Calculated properties

Q: What does r2SCAN+rVV10 give for bis(cyclopentadienyl)dihydridomolybdenum adsorbed on a full inhibitor layer of acetylacetone (enol) (bound by Hacac + OH* → C5H7O2* + H2O; 3.6 per nm²) on a-Al₂O₃ slab with 7.2 surface OH per nm² (supercell area of 1.11 nm²) (remark: not checked against measurements; one patch of a glass that a learned potential made; the slab has a lower form)?
A: The adsorption energy for molecular (undissociated) adsorption, negative if favorable is -0.64 eV.

Q: What does rev-vdW-DF2//r2SCAN+rVV10 give for tetrakis(dimethylamido)hafnium adsorbed on a full inhibitor layer of butylphosphonic acid (bound by BuPO3H2 + OH* → PC4H10O3* + H2O; 3.4 per nm²), less one molecule per cell, on a-TiO₂ slab with 4.1 surface OH per nm² (supercell area of 1.46 nm²) (remark: not checked against measurements; a better pose may have been missed; one patch of a glass that a learned potential made; the adsorbed precursor has a lower state, perhaps behind a barrier; the reference layer relaxed to a lower form)?
A: The adsorption energy for molecular (undissociated) adsorption, negative if favorable is -0.61 eV.

Q: What does optB88-vdW//r2SCAN+rVV10 give for MoCl5 adsorbed on a full inhibitor layer of aniline (bound by aniline → C6H6N* + ½ H2; 3.4 per nm²) on bare WC(0001), ending in W (0.88 nm² cell) (remark: not checked against measurements; the adsorbed precursor is ionized, so this holds only at about one per cell)?
A: The adsorption energy for molecular (undissociated) adsorption, negative if favorable is -2.32 eV.

Task: estimate the r2SCAN+rVV10 result for (cyclopentadienyl)indium adsorbed on a full inhibitor layer of (dimethylamino)trimethylsilane (bound by SiMe3(NMe2) + H* → SiC3H9* + C2H7N; 2.8 per nm²) on a-SiO₂ slab with 4.1 surface OH per nm² (supercell area of 1.45 nm²) (remark: not checked against measurements; one patch of a glass that a learned potential made; the slab has a lower form).
Answer: adsorption energy for molecular (undissociated) adsorption, negative if favorable -0.44 eV

Q: What does RPBE//r2SCAN+rVV10 give for H2 adsorbed on a full inhibitor layer of butylphosphonic acid (bound by BuPO3H2 → PC4H10O3* + ½ H2; 5.4 per nm²) on clean tungsten (110) surface (supercell area of 1.48 nm²) (remark: r2SCAN+rVV10 missed its lab check on layers' densities and losses)?
A: The adsorption energy for molecular (undissociated) adsorption, negative if favorable is 0.41 eV.

Q: What does r2SCAN+rVV10 give for Ge2H6 adsorbed on amorphous Si₂N₂O (1.7 NH₂/nm², 3.4 OH/nm², 3.4 NH/nm²) (supercell area of 1.18 nm²) (remark: not checked against measurements; one patch of a glass that a learned potential made; the slab has a lower form)?
A: The adsorption energy for molecular (undissociated) adsorption, negative if favorable is -0.47 eV.

Task: estimate the r2SCAN+rVV10 result for tetrakis(dimethylamido)hafnium adsorbed on a full inhibitor layer of thiophene (bound by thiophene → C4H3S* + ½ H2; 4.7 per nm²), less one molecule per cell, on clean copper (111) surface (supercell area of 1.48 nm²) (remark: not checked against measurements).
Answer: adsorption energy for molecular (undissociated) adsorption, negative if favorable -0.86 eV

Task: estimate the rev-vdW-DF2//r2SCAN+rVV10 result for tricarbonyl(2,3-dimethylbutadiene)ruthenium adsorbed on a full inhibitor layer of ethanol (bound by EtOH → C2H5O* + ½ H2; 5.7 per nm²), less one molecule per cell, on clean ruthenium (0001) surface (supercell area of 1.57 nm²) (remark: not checked against measurements; it binds more strongly between the inhibitors).
Answer: adsorption energy for molecular (undissociated) adsorption, negative if favorable -0.33 eV

Q: What does optB88-vdW//r2SCAN+rVV10 give for (cyclopentadienyl)tris(dimethylamido)hafnium adsorbed on a full inhibitor layer of ethanol (bound by EtOH + OH* → C2H5O* + H2O; 5.9 per nm²) on amorphous HfO2 with 6.7 OH per nm² (1.19 nm² cell) (remark: not checked against measurements; one patch of a glass that a learned potential made)?
A: The adsorption energy for molecular (undissociated) adsorption, negative if favorable is -1.06 eV.

Task: estimate the optB88-vdW//r2SCAN+rVV10 result for HfCl4 adsorbed on a full inhibitor layer of ethanol (bound by EtOH → C2H5O* + ½ H2; 5.9 per nm²), less one molecule per cell, on clean molybdenum (110) surface (supercell area of 1.54 nm²) (remark: not checked against measurements; it binds more strongly between the inhibitors; its electronic state is in doubt; the reference layer relaxed to a lower form).
Answer: adsorption energy for molecular (undissociated) adsorption, negative if favorable -0.48 eV

Task: estimate the HSE06-D3(BJ)//r2SCAN+rVV10 result for tricarbonyl(trimethylenemethane)ruthenium adsorbed on amorphous Si3N4 with 4.3 NH2 and 4.3 NH per nm² (1.16 nm² cell) (remark: not checked against measurements; one patch of a glass that a learned potential made; the slab has a lower form).
Answer: adsorption energy for molecular (undissociated) adsorption, negative if favorable -0.76 eV

Task: estimate the r2SCAN+rVV10 result for bis(ethylcyclopentadienyl)ruthenium adsorbed on a full inhibitor layer of aniline (bound by aniline + OH* → C6H6N* + H2O; 3.9 per nm²), less one molecule per cell, on a-Ta₂O₅ slab with 4.7 surface OH per nm² (supercell area of 1.27 nm²) (remark: not checked against measurements; crowded by its periodic images; one patch of a glass that a learned potential made; the slab has a lower form).
Answer: adsorption energy for molecular (undissociated) adsorption, negative if favorable -0.75 eV

Q: What does rev-vdW-DF2//r2SCAN+rVV10 give for H2 adsorbed on Cu2O(100) with 5.6 bridging OH per nm² (a model of copper's native oxide), carrying the product of O-H* + MoCl5 → O-MoCl4* + HCl (1.43 nm² cell) (remark: not checked against measurements)?
A: The adsorption energy for molecular (undissociated) adsorption, negative if favorable is -0.03 eV.

Task: estimate the RPBE//r2SCAN+rVV10 result for MoF6 adsorbed on TiN(111), with a full layer of F in the places of the next N (0.93 nm² cell) (remark: not checked against measurements; includes a rearrangement of the surface).
Answer: adsorption energy for molecular (undissociated) adsorption, negative if favorable -1.25 eV

Task: estimate the rev-vdW-DF2//r2SCAN+rVV10 result for tricarbonyl(trimethylenemethane)ruthenium adsorbed on a full inhibitor layer of aniline (bound by aniline → C6H6N* + H*; 4.5 per nm²) on bare (001) face of TiSi₂ in the C54 structure (Strukturbericht notation) (supercell area of 1.57 nm²) (remark: not checked against measurements; the slab has a lower form).
Answer: adsorption energy for molecular (undissociated) adsorption, negative if favorable -0.34 eV

Task: estimate the HSE06-D3(BJ)//r2SCAN+rVV10 result for H2O adsorbed on a full inhibitor layer of butanethiol (bound by BuSH + OH* → C4H9S* + H2O; 4.1 per nm²) on a-WO₃ with 4.1 OH/nm² (W native oxide model) (supercell area of 1.46 nm²) (remark: r2SCAN+rVV10 missed its lab check on layers' densities and losses; one patch of a glass that a learned potential made).
Answer: adsorption energy for molecular (undissociated) adsorption, negative if favorable -0.41 eV

Q: What does r2SCAN+rVV10 give for pyridine adsorbed on amorphous MoO₃ slab with a surface OH density of 4.1 per nm², modeling the native oxide on molybdenum (supercell area of 1.46 nm²) (remark: not checked against measurements; one patch of a glass that a learned potential made)?
A: The adsorption energy for molecular (undissociated) adsorption, negative if favorable is -0.90 eV.

Task: estimate the rev-vdW-DF2//r2SCAN+rVV10 result for H2 adsorbed on clean platinum (111) surface (supercell area of 1.07 nm²) (remark: this method missed its lab check on desorption; its electronic state is in doubt).
Answer: adsorption energy for molecular (undissociated) adsorption, negative if favorable -0.05 eV

Task: estimate the ωB97M-V//r2SCAN+rVV10 result for aniline adsorbed on Si0.5Ge0.5(100), with OH on each dimer's Si and H on its Ge, on alternate sides of the row (supercell area of 1.22 nm²) (remark: not checked against measurements; one random arrangement of the alloy).
Answer: adsorption energy for molecular (undissociated) adsorption, negative if favorable -0.79 eV